crystal & space group & system & theory & defect formation energy [eV] \\
\hline
TiNi2CuAl2 & Amm2 & neutral Cu-on-Ti antisite, 24-atom cell, from the pure elements & r²SCAN & 0.23 \\
MgSnC2O6 & R-3 & neutral O vacancy, 40-site supercell, all Δμ = 0 relative to the elemental phases & r²SCAN & 4.67 \\